crystal, space group, case, theory, remark, result
Zr2Pd3Au2, C2/m, -, r²SCAN, -, V_zz at the Au nucleus 5.62 ×10²¹ V/m²; gold electric field gradient (EFG) asymmetry parameter 0.93
GeNbSe4, P21, -, r2SCAN+rVV10 shifted to the HSE06 gap, -, "calculated absorption onset energy minus bandgap 0.13 eV; E_onset (direct absorption, α = 10/μm) 1.69 eV; optical absorption coefficient for vertical transitions at a wavelength of 589 nm 8.8 per μm; limiting efficiency of a 0.5-micrometre-thick solar cell based on the direct absorption spectrum 29.5 %"
Sc5Co2PdIn2, P4/mbm, -, r2SCAN with spin–orbit coupling, -, orbital magnetic moment of cobalt with spins along c 0.029 μ_B
SrCeVO4, I4mm, -, r2SCAN+U shifted to the HSE06 gap, -, optical absorption coefficient for vertical transitions at a wavelength of 589 nm 0.11 per μm; limiting efficiency of a 0.5-micrometre-thick solar cell based on the direct absorption spectrum 4.5 %
Hf5MnCo4, P4/mmm, -, r2SCAN with spin–orbit coupling, -, magnetocrystalline anisotropy K 1.43 MJ/m³; MAE 0.35 meV per magnetic atom; magnetocrystalline anisotropy field μ₀H_A 15 T; magnetic hardness parameter √(K/(μ₀M_s²)) 5.51; theoretical (BH)_max 12 kJ/m³
monoclinic HfO2, P2_1/c, tungsten-oxygen pair (W_Hf–O_i), HSE06, -, total spin moment for q = +4 0 μ_B
Rb2KNpS4, P2/m, -, r2SCAN+rVV10 shifted to the HSE06 gap, -, optical absorption coefficient for vertical transitions at a wavelength of 589 nm 16 per μm
Nb(S2)(P2S6), Cmce, electrons, HSE06 with spin–orbit coupling, -, peak relaxation-time-normalized power factor at 300 K 5.2 ×10¹⁰ W/(m K² s); peak relaxation-time-normalized power factor at 600 K 8.0 ×10¹⁰ W/(m K² s); peak relaxation-time-normalized power factor at 900 K 9.8 ×10¹⁰ W/(m K² s)
HgCdO2, R-3m, "chlorine-for-oxygen substitution (ClO), in equilibrium with the phases into which the crystal would decompose", r2SCAN with HSE06 band edges, -, midgap formation energy 1.00 eV
CaP2, P2_1/c, -, r2SCAN with spin–orbit coupling, "The undoped crystal's own electrons and holes change the coefficient by 10 μV/K or more up to 10¹⁸ per cm³ at 900 K, and the second set's often at heavier doping and lower temperature too. Those values hang on the gap, and on giving electrons and holes the same relaxation time. r2SCAN usually makes a gap too narrow. HSE06 gives these bands a gap of 1.52 eV", intrinsic Seebeck coefficient at 600 K with DOS scattering 537 uV/K; intrinsic Seebeck coefficient at 900 K with DOS scattering 364 uV/K
TiFe2B4, Immm, -, r2SCAN with spin–orbit coupling, -, orbital magnetic moment of titanium with spins along the b axis 0.012 μ_B; orbital magnetic moment of iron with spins along the b axis 0.049 μ_B; orbital moment per Fe atom (M ∥ a) 0.035 μ_B
Ca2Pt3AuGa4, P-4m2, -, r²SCAN, -, V_zz at the Au nucleus 16.7 ×10²¹ V/m²; gold electric field gradient (EFG) asymmetry parameter 0.00
clinopyroxene ZnSiO3, C2/c, "Zn vacancy, site 4e at 0 0.77 0.25", r2SCAN with HSE06 band edges, -, E(3+/2+) - E_VBM 0.16 eV; E_CBM - E(3+/2+) 5.39 eV
KCaMnCl6, C2/c, -, r2SCAN with spin–orbit coupling, -, orbital moment μ_L of Mn for spins parallel to [1 0 0.72] 0.005 μ_B
Ba3W2O9, R-3c, oxygen interstitial (O_i), r2SCAN with HSE06 band edges, further charges may be stable, "no-phonon line energy for hole trapping by the defect in charge state -2 2.93 eV; reorganization energy for hole capture by the q = -2 defect 1.61 eV; ⟨ħω⟩ (h⁺ capture, initial q = -2) 33 meV; lower limit of the Huang-Rhys parameter for hole capture at q = -2 48.4; classical activation barrier to radiationless hole capture at a centre of charge -2 0.27 eV; peak emission energy E_em for hole capture at charge -2 (if radiative) 1.32 eV"
LaRhTiO6, C2, -, r²SCAN, -, T_CW 13 K
Zr2TaFe8Al, R3m, -, r2SCAN with spin–orbit coupling, -, orbital magnetic moment of tantalum with spins along c 0.002 μ_B; orbital magnetic moment of aluminum with spins along c -0.003 μ_B; orbital moment per Ta atom (M ∥ a) -0.013 μ_B; orbital moment per Al atom (M ∥ a) -0.003 μ_B
Pb3HgBr6, P2_1/m, -, r2SCAN+rVV10, -, V_zz at the Hg nucleus -1.28 ×10²¹ V/m²; mercury electric field gradient (EFG) asymmetry parameter 0.55; Hg quadrupolar coupling constant C_Q (absolute value) 12.0 MHz; maximum mercury nuclear quadrupole resonance (NQR) frequency 6.28 MHz
Ba2BiMnS5, Cmc2_1, -, r2SCAN+rVV10, -, "RMS atomic displacement (Ba, a axis, 298 K) 0.090 Å; rms vibrational amplitude of Ba in the b direction at 298 K 0.117 Å; 298 K rms displacement ⟨u_c²⟩^(1/2) of barium atoms 0.110 Å; RMS atomic displacement (Bi, a axis, 298 K) 0.110 Å; rms vibrational amplitude of Bi in the b direction at 298 K 0.106 Å; 298 K rms displacement ⟨u_c²⟩^(1/2) of bismuth atoms 0.113 Å"
monoclinic TaAs2(10-1)/cubic PbSe(100) interface, -, -, r2SCAN+rVV10 with HSE06 band edges, this method failed a lab check: a barrier's change between two metals on one substrate, n-type SBH 0.25 eV; p-type SBH -0.10 eV
Fe2(HPO3)3, P63/m, at 300 K, r2SCAN+U, -, κ_L 4.0 W m⁻¹ K⁻¹; isotopically pure κ_ph 4.0 W m⁻¹ K⁻¹; lattice thermal conductivity at a grain size of 100 nm 2.7 W m⁻¹ K⁻¹; phononic thermal diffusivity 2.0 mm²/s; heat-capacity-weighted anharmonic phonon linewidth as a percentage of frequency 2.2
K3WO(SH)S3, Pmn2_1, -, r2SCAN+rVV10 and r2SCAN, -, effective mass of the electron polaron 9.9 m₀
TaPt12Sn3, P4/mmm, -, r²SCAN, -, V_zz at the Ta nucleus -1.29 ×10²¹ V/m²; Ta quadrupolar coupling constant C_Q (absolute value) 98.6 MHz; maximum tantalum nuclear quadrupole resonance (NQR) frequency 21.1 MHz
I41md TaP(001) on Pna21 MgGeN2(100), -, -, r2SCAN+rVV10, this method failed a lab check: work of separation, interfacial work of separation 1.55 J m-2
Ti3Co2Ag, P4/mmm, -, r2SCAN with spin–orbit coupling, -, magnetocrystalline anisotropy K 0.026 MJ/m³; MAE 0.0070 meV per magnetic atom
PtTiO4, I41md, -, r²SCAN, -, root-mean-square displacement of Pt along one axis at 298 K 0.047 Å; root-mean-square displacement of Ti along one axis at 298 K 0.070 Å; root-mean-square displacement of O along one axis at 298 K 0.072 Å
Sc5MnIr6, Immm, -, r2SCAN with spin–orbit coupling, -, magnetocrystalline anisotropy K 0.17 MJ/m³; MAE 0.21 meV per magnetic atom; magnetocrystalline anisotropy field μ₀H_A 1.6 T; magnetic hardness parameter √(K/(μ₀M_s²)) 1.68
LaTe3, Cmcm, electrons, r2SCAN with spin–orbit coupling, "The undoped crystal's own electrons and holes change the coefficient by 10 μV/K or more up to 10²¹ per cm³ at 300 K, up to 10²¹ at 600 K and up to 10²¹ at 900 K, and the second set's often at heavier doping and lower temperature too. Those values hang on the overlap, and on giving electrons and holes the same relaxation time. r2SCAN can close a real gap. HSE06 gives these bands no gap", S at carrier concentration 1e+20 cm⁻³ and T = 300 K -2 uV/K; S at carrier concentration 1e+21 cm⁻³ and T = 300 K -1 uV/K
amorphous ZrAlO (atomic ratio Zr:Al:O = 18.2:18.2:63.6), -, "silver in an interstitial position (Ag_i), mean over sites", HSE06, this method failed its lab check; a learned potential made the glass, E(0/1−) - E_VBM 3.96 eV; E_CBM - E(0/1−) 1.32 eV; E(3+/1+) - E_VBM 0.81 eV; E_CBM - E(3+/1+) 4.46 eV; E(1+/1−) - E_VBM 4.09 eV; E_CBM - E(1+/1−) 1.18 eV
Im-3m W(111) on Pnma SnS(100), -, -, r2SCAN+rVV10 with HSE06 band edges, this method failed a lab check: a barrier's change between two metals on one substrate, n-type SBH 0.30 eV
Ba2Ti4O9F2, C2/m, "fluorine-on-oxygen antisite defect (FO), site 4i at 0.12 0 0.35", DD-RSH-CAM, further charges may be stable, E_CBM - E(1+/0) 1.35 eV
YAg2ScO4, P-3m1, electrons, r2SCAN with spin–orbit coupling, -, peak relaxation-time-normalized power factor at 900 K 21 ×10¹⁰ W/(m K² s)